Compound  Space group  Functional  Result
NiRuAl₂  P4/mmm  DFT-r2SCAN  Drude plasma frequency 4.86 eV; rms electron group velocity at EF 7.89 ×10⁵ m/s; ρλ 17.3 ×10⁻¹⁶ Ω m²
CoRuIr₄  Cmc2₁  DFT-r2SCAN  Drude plasma frequency 3.90 eV; rms electron group velocity at EF 3.05 ×10⁵ m/s; ρλ 10.8 ×10⁻¹⁶ Ω m²; lowest Drude plasma frequency 3.17 eV; maximum plasma frequency 4.25 eV; product of resistivity and electron mean free path along the most favourable axis 9.35 ×10⁻¹⁶ Ω m²
Ba₇PdAu₄  Cm  DFT-r2SCAN  Drude plasma frequency 1.92 eV; rms electron group velocity at EF 2.97 ×10⁵ m/s; ρλ 42.4 ×10⁻¹⁶ Ω m²; lowest Drude plasma frequency 1.65 eV; maximum plasma frequency 2.25 eV; product of resistivity and electron mean free path along the most favourable axis 32.8 ×10⁻¹⁶ Ω m²
ZrPd7  Fm-3m  DFT-r2SCAN  Drude plasma frequency 4.55 eV; rms electron group velocity at EF 4.40 ×10⁵ m/s; ρλ 12.2 ×10⁻¹⁶ Ω m²
SrCo₂P₂N  I4/mmm  DFT-r2SCAN  Drude plasma frequency 3.31 eV; rms electron group velocity at EF 4.06 ×10⁵ m/s; ρλ 19.6 ×10⁻¹⁶ Ω m²; lowest Drude plasma frequency 3.01 eV; maximum plasma frequency 3.45 eV; product of resistivity and electron mean free path along the most favourable axis 17.8 ×10⁻¹⁶ Ω m²
Ni₂B  C2/m  DFT-r2SCAN  Drude plasma frequency 4.20 eV; rms electron group velocity at EF 3.69 ×10⁵ m/s; ρλ 11.1 ×10⁻¹⁶ Ω m²; lowest Drude plasma frequency 3.87 eV; maximum plasma frequency 4.52 eV; product of resistivity and electron mean free path along the most favourable axis 9.91 ×10⁻¹⁶ Ω m²
SrCa₂Cu₂  Cmc2₁  r²SCAN+rVV10  Drude plasma frequency 3.12 eV; rms electron group velocity at EF 4.19 ×10⁵ m/s; ρλ 22.6 ×10⁻¹⁶ Ω m²; lowest Drude plasma frequency 2.86 eV; maximum plasma frequency 3.28 eV; product of resistivity and electron mean free path along the most favourable axis 20.7 ×10⁻¹⁶ Ω m²
NbMn₂Rh₃  Cmmm  DFT-r2SCAN  Drude plasma frequency 2.73 eV; rms electron group velocity at EF 2.93 ×10⁵ m/s; ρλ 22.6 ×10⁻¹⁶ Ω m²; lowest Drude plasma frequency 2.45 eV; maximum plasma frequency 2.86 eV; product of resistivity and electron mean free path along the most favourable axis 20.7 ×10⁻¹⁶ Ω m²
CaZrNbIr₂  I4̄m2  DFT-r2SCAN  Drude plasma frequency 3.41 eV; rms electron group velocity at EF 4.41 ×10⁵ m/s; ρλ 19.3 ×10⁻¹⁶ Ω m²; lowest Drude plasma frequency 3.35 eV; maximum plasma frequency 3.55 eV; product of resistivity and electron mean free path along the most favourable axis 16.7 ×10⁻¹⁶ Ω m²
Ni₂Ru₂Ir₅  P1̄  DFT-r2SCAN  Drude plasma frequency 4.62 eV; rms electron group velocity at EF 3.21 ×10⁵ m/s; ρλ 8.01 ×10⁻¹⁶ Ω m²; lowest Drude plasma frequency 4.32 eV; maximum plasma frequency 4.80 eV; product of resistivity and electron mean free path along the most favourable axis 7.41 ×10⁻¹⁶ Ω m²
Pr₃Ru₂Ge₂  Pbcm  DFT-r2SCAN  Drude plasma frequency 1.81 eV; rms electron group velocity at EF 2.85 ×10⁵ m/s; ρλ 46.2 ×10⁻¹⁶ Ω m²; lowest Drude plasma frequency 1.20 eV; maximum plasma frequency 2.51 eV; product of resistivity and electron mean free path along the most favourable axis 26.3 ×10⁻¹⁶ Ω m²
Fe₂Zn₃  I4/mmm  DFT-r2SCAN  Drude plasma frequency 6.28 eV; rms electron group velocity at EF 7.03 ×10⁵ m/s; ρλ 10.5 ×10⁻¹⁶ Ω m²; lowest Drude plasma frequency 6.24 eV; maximum plasma frequency 6.36 eV; product of resistivity and electron mean free path along the most favourable axis 9.76 ×10⁻¹⁶ Ω m²